Computed values

4H-SiC in P63mc, Pd on Si's site, on the 2b site with 4 C neighbours at a mean 1.89 Å; DFT (r2SCAN); shortest Pd–C bond length, q = +2 2.01 Å; off-centre displacement of the Pd atom at charge +2 0.03 Å; shortest Pd–C bond length, q = +1 2.03 Å; off-centre displacement of the Pd atom at charge +1 0.03 Å; shortest Pd–C bond length, q = 0 2.05 Å; off-centre displacement of the Pd atom at charge 0 0.01 Å
InGaZnO$_4$ quenched into the amorphous state at 270 K ps⁻¹, In atom (with a share of the trapped electrons; neighbours O at 2.11, 2.18, 2.19, 2.44 and 2.58 Å; nearest metal Ga at 2.72 Å; 1.71 Å from the defect) at an O vacancy (charge 0; the missing O was bonded to 2 In and 1 Ga; nearest metals Ga at 1.6 Å, In at 1.7 Å, In at 2.5 Å, In at 3.5 Å and In at 3.5 Å); HSE06 on r2SCAN geometries (remark: such values missed their lab check, which had only other elements; a learned potential made the glass); nuclear quadrupole interaction constant C_Q(¹¹⁵In) 168 MHz; asymmetry parameter of the nuclear quadrupole interaction 0.43
isolated slab with 5 metal-atom layers built from bulk ferroelectric Pca21 ZrO$_2$ in the (111) orientation, 3 adsorbed H$_2$O per face in a 46 Å² cell, negative face given 1 H⁺ taken from the positive face, polar direction c; one-shot HSE06 on r2SCAN+rVV10 orbitals and geometries (remark: not checked against measurements; sensitive to the arrangement of H; the k-mesh can miss a band edge); ionization potential E$_{vac}$ − E$_{VBM}$ at the positively polarized surface 6.65 eV; ionisation energy I of the surface with negative bound charge 7.08 eV; E$_{vac}$ − E$_{CBM}$ at the positive polar face 0.99 eV; electron affinity of the negative polar surface 1.42 eV; calculated electronic band gap (counting any surface states) 5.7 eV
wurtzite zinc(II) oxide in No. 186, vacant O site complexed with substitutional Cu on the Zn site, charge +2, spin 1/2, about Cs symmetry, nucleus: Zn with 4 O at 1.94 to 2.02 Å, 2.89 Å from the atom with the most spin, mean of 2 alike; r2SCAN on HSE06 geometries (remark: the isotropic part lacks core polarization); a$_{iso}$(⁶⁷Zn) -2.13 MHz; axial component (A∥ − A$_{iso}$)/2 of the ⁶⁷Zn hyperfine tensor -0.28 MHz
wurtzite-structure Al$_{0.75}$Sc$_{0.25}$N containing 2.08 at.% magnesium and 2.08 at.% silicon relative to total cations, zero external stress, random alloy modelled by one Al$_{34}$Sc$_{12}$SiMgN$_{48}$ SQS; DFT (r2SCAN) (remark: the same calculation in r2SCAN+rVV10 missed its lab check); high-frequency relative permittivity ε$_∞$ perpendicular to c 4.77; optical dielectric constant along the c-axis 4.99
the gas-phase dissociation C2F3I → C2F3 + I, parent molecule: trifluoroiodoethylene; CCSD(T)//ωB97X-D3(BJ) (remark: not checked against measurements); bond dissociation energy (BDE) at 0 K 2.86 eV
hydroxyl-terminated monoclinic-phase HfO$_2$(001) carrying 7.6 bridging OH groups per nm², after 0.9 OH groups per nm² were each replaced by one Cl, surface area of 1.05 nm² per cell; r2SCAN+rVV10; avg. Bader partial charge prior to modification, surface Hf binding 1 added Cl 2.71 e; final-state mean Bader charge of surface hafnium bonded to 1 added Cl 2.67 e; ⟨d(Hf–O)⟩ of the intact back bonds before modification for surface Hf bonded to 1 of the added Cl atoms 2.123 Å; average backbond length to O after the modification for surface Hf bound to 1 of the added Cl (intact backbonds only) 2.111 Å
w-AlN:Sc with Sc at 16.7% of cation sites, single-domain (0001) epitaxial film, 0% biaxial strain, alloy modeled by one Al$_{40}$Sc$_8$N$_{48}$ SQS; r2SCAN+rVV10 (remark: not checked against measurements); piezoelectric constant e$_{33}$ 1.99 C/m²; piezoelectric constant e$_{31}$ -0.69 C/m²; piezoelectric constant e$_{15}$ -0.29 C/m²; effective e$_{31}$ of a clamped film -1.56 C/m²
surface dissociation step Al(C$_2$H$_5$)F$_2$* + * → Al(C$_2$H$_5$)F* + F* on Al/Ni-terminated NiAl(110); RPBE//rev-vdW-DF2; barrier height from the adsorbed reactant to the transition state 0.66 eV; transition-state energy referenced to the vapour-phase reactant -0.31 eV
low-cristobalite SiO$_2$(101) with 4.9 single silanol groups per square nanometre, reaction O-H* + SiMe3(OMe) → O-SiMe3* + MeOH (first ligand exchange), A = 1.63 nm² per surface cell; HSE06-D3(BJ)//r2SCAN+rVV10 (remark: r2SCAN+rVV10 missed its lab check on barriers); activation energy from the adsorbed state 1.38 eV; ΔE‡ measured from the infinitely separated reactants 0.49 eV; activation energy of the reverse reaction starting from the adsorbed products 1.83 eV
gaseous Ge(allyl)2, name: bis(allyl)germanium; ωB97M-V//ωB97X-D3(BJ) (remark: not checked against measurements); vertical IE 7.91 eV; first adiabatic ionization energy 7.48 eV; electron affinity (adiabatic, anion rearranged) 0.47 eV; anion vertical detachment energy (after anion rearrangement) 1.03 eV
SnF$_4$ adsorbed on hydroxylated α-Al$_2$O$_3$(0001) with 15.3 × 10¹⁴ bridging OH per cm², coverage 0.73 per nm², reacted: split into SnOHF3 (with OH from the surface, on O) and F (on Al), 1 Sn-F bond opened; ωB97M-V//r2SCAN+rVV10 (remark: not checked against measurements; other products may be lower); reactive adsorption energy E$_{ads}$ vs. gas-phase adsorbate (more negative = stronger binding) -2.39 eV
elementary step cyclo[CCCH$_2$CH$_2$CHCHCH$_2$CH]* + O* -> cyclo[CCCH$_2$CH$_2$CCHCH$_2$CH]* + OH* on the Ru(0001) surface; optB88-vdW//rev-vdW-DF2 (remark: the same calculation in rev-vdW-DF2 missed its lab check); E$_a$ relative to separately adsorbed reactants 1.46 eV
gas-phase dissociative electron attachment e⁻ + RuCp(allyl) → RuCp⁻ + allyl; B2GP-PLYP-D3(BJ)//ωB97X-D3(BJ) (remark: not checked against measurements; a ground state's spin is unsure); thermochemical threshold at 0 K 3.71 eV
pristine p(2×2)-reconstructed Si(100) with buckled dimers, surface Si atom (bonded to 3 Si, and to O of the adsorbate; 0.4 Å below the adsorbate-free surface's top heavy atom) beside intact adsorbed HCOOH, 0.85 nm⁻² coverage; r2SCAN+rVV10 (remark: at best metastable, as a reacted form is lower); smallest bonded Si–Si distance 2.33 Å; Si-Si bond length (max) 2.35 Å; Si–O bond length to the adsorbate 1.68 Å
gas-phase ligand-exchange reaction PtF6 + AlCl3 → PtClF5 + AlCl2F; ωB97M-V//ωB97X-D3(BJ) (remark: not checked against measurements; strong spin-orbit coupling is left out); ΔH$_r$(T = 298 K) -102.9 kJ/mol; reaction free energy ΔG at 100 °C and 1 bar -112.5 kJ/mol; reaction free energy ΔG at 200 °C and 1 bar -115.2 kJ/mol; reaction free energy ΔG at 300 °C and 1 bar -117.8 kJ/mol; reaction free energy ΔG at 400 °C and 1 bar -120.5 kJ/mol
an adlayer of SiCl on Si-terminated TiSi(210) (axes b < c < a), 0.97 nm² cell; r2SCAN+rVV10//rev-vdW-DF2 (remark: not checked against measurements); mean energy of formation per adspecies at a surface density of 1.0 nm⁻², relative to SiH$_4$(g), HCl(g) and H$_2$(g) -1.03 eV; mean energy of formation per adspecies at a surface density of 12.3 nm⁻², relative to SiH$_4$(g), HCl(g) and H$_2$(g) -0.55 eV
a Si dangling bond (backed by two Si and one O) near the interface of HfO2 on Si(001), 0.6 Å into the Si from interface 2, the lower (001) face of Si against HfO2; hybrid DFT (HSE06) (remark: one site in one model); M$_{tot}$ (spin) for charge state -1 0.00 μB; length of the shortest bond formed by the Si atom, with O, charge state -1 1.703 Å; IAO atomic charge of Si for the defect in charge state -1 0.20 e
bare Mo(110) slab, reaction C5H7O2* + H2 → Hacac + H* at a full inhibitor layer of acetylacetone (enol) (bound by Hacac → C5H7O2* + ½ H2; 3.3 per nm²), A = 1.54 nm² per cell; RPBE//r2SCAN+rVV10 (remark: r2SCAN+rVV10 missed its lab check on layers' densities and losses); activation barrier from the adsorbed state 1.02 eV; transition-state level, with the zero of energy at the separated reactants 1.06 eV; energy of the adsorbed products relative to the separated reactants 0.70 eV; reaction energy including product desorption, relative to the separated reactants -1.10 eV; byproduct desorption energy, E$_{des}$ -1.80 eV
amorphous multicomponent oxide with In, Ga and Zn cations in a mole ratio of 5:1:3, O atom (bonded to 1 In, 1 Ga and 1 Zn; 3.21 Å from the defect) at an O vacancy (charge 0; the missing O was bonded to 2 In, 1 Ga and 1 Zn; nearest metals Ga at 1.8 Å, In at 2.1 Å, In at 2.1 Å, Zn at 2.5 Å and Ga at 3.5 Å); HSE06 on r2SCAN geometries (remark: such values missed their lab check; a learned potential made the glass); oxygen-17 quadrupolar coupling C_Q 5.29 MHz
the gas-phase dissociative ionization e⁻ + InH2 → InH + H⁺ + 2 e⁻; B2GP-PLYP-D3(BJ)//ωB97X-D3(BJ) (remark: not checked against measurements); thermochemical threshold at 0 K 14.88 eV
O-site F in amorphous In-Ga mixed oxide ([In]:[Ga] = 1:5), O site, first coordination shell in the undefected structure: 3 Ga at 1.84, 1.90, 1.98 Å; HISS (remark: a learned potential made the glass; not checked against measurements; one site in one model); O vacancy filling energy relative to ½F$_2$ (q = 0 empty, q = +1 filled, E$_F$ at the CBM, negative if exothermic) -4.06 eV; O vacancy filling energy relative to ½F$_2$ (q = +2 empty, q = +1 filled, E$_F$ at the CBM, negative if exothermic) -5.03 eV
CaPtGe in No. 62, structure optimized with r2SCAN, axes chosen so that c > a > b; LAK + Boltzmann transport with a constant mean free path (remark: not checked against measurements); Δρ$_⊥$/ρ$_0$ (orbital, averaged over three axes, Bλ = 100 T·nm) 2.1 %; Δρ$_⊥$/ρ$_0$ (orbital, averaged over three axes, Bλ = 1000 T·nm) 36 %; relative resistivity change from orbital motion in a longitudinal magnetic field, averaged over three axes at Bℓ = 100 T nm 0.78 %; relative resistivity change from orbital motion in a longitudinal magnetic field, averaged over three axes at Bℓ = 1000 T nm 17 %
3R-molybdenum(IV) sulfide in No. 160, Cu interstitial defect; DD-RSH-CAM (remark: a lower state may be missing; a less sure level; may be too deep; less sure for a partly filled d or f shell; this method missed its lab check); trap level E$_t$ − E$_v$ (+/0) 1.25 eV; trap depth E$_c$ − E$_t$ (+/0) 0.14 eV